Simulation summary

low-density a-InGaZnO<sub>4</sub> (ρ = 4.75 g/cm³), O atom (bonded to 1 In and 2 Zn; 3.89 Å from the defect) at interstitial H (charge -1; as H on metal; nearest metals Ga at 1.6 Å, Zn at 2.4 Å, Ga at 3.3 Å, Zn at 3.4 Å and Zn at 3.5 Å) / HSE06 on r2SCAN geometries (remark: such values missed their lab check; a learned potential made the glass; usually not the lowest form at this charge) / quadrupole coupling C_Q of ¹⁷O: 4.69 MHz